First-principles data

[scalar-relativistic CCSD(T)] Mg + Pt system (two neutral atoms in free space), lowest potential curve found, separated-atom asymptote set to zero (remark: not checked against measurements; lacks spin-orbit coupling, which matters here; less sure, as one determinant describes the pair poorly): interaction energy (1.4 Å apart) = 17.72 eV, interaction energy (2.2 Å apart) = -1.973 eV
[DD-r²SCAN] beta-silicon nitride, germanium-for-nitrogen substitution (Ge_{N}), at the N site with 3 Si neighbors (average distance 1.74 Å), spin moment 0 μB in the +3 charge state and 1 μB in the +2 charge state, with the +2 charge state in a metastable structure (remark: it has rearranged away from the named sites; one charge is never the lowest (negative U)): mass-weighted displacement ΔQ between the charge states (+3/+2) = 4.52 amu^½ Å, largest displacement of an atom between the charge states (+3/+2) = 0.49 Å
[HSE06] ordered In0.75Al0.25As [P-43m], chromium-for-indium substitution (Cr_{In}), alloy with an ordered atomic arrangement (remark: this method missed its lab check): lowest stable charge = -1 e
[rev-vdW-DF2//r²SCAN+rVV10] pristine NiSi(010) (Pnma, b < a, c), etch step CH3Cl(g) → CH3 (on 1 Si) + Cl (on 1 Si) (CH3Cl breaking its C-Cl bond), 1.13 nm^2 surface supercell (remark: not checked against measurements; a structure isn't fully relaxed; the surface is metastable, as it has a lower form): activation barrier (from the adsorbed state) = 0.72 eV, transition-state energy (relative to the separated reactants) = 0.26 eV, reverse barrier = 2.94 eV, overall barrier (largest rise from any state to a later one) = 0.72 eV